| Crystal | Case | Theory | Remark | Result |
|---|---|---|---|---|
| gaseous MoCl3(NH2)2 | - | ωB97M-V//PBE0-D3(BJ) | - | ground-state spin multiplicity 2 |
| bare Ru(0001) | C atom (in C9H9O3Ru; bonded to 3 C and Ru, and to Ru of the surface) of the adsorbed product of the step Ru(dmbd)(CO)3 → C9H9O3Ru* + H* (Ru(dmbd)(CO)3 dissociates at a C-H bond of one of the diene's methyls; dmbd = 2,3-dimethylbutadiene), coverage 0.99 per nm² | PBEsol ΔSCF on r2SCAN+rVV10 geometries | not checked against measurements; the product may have lower forms | core-level C 1s binding-energy shift (relative to C bonded to 3 C and Ru in gaseous Ru(dmbd)(CO)3, after adding the adsorbate-free surface's work function) -0.84 eV |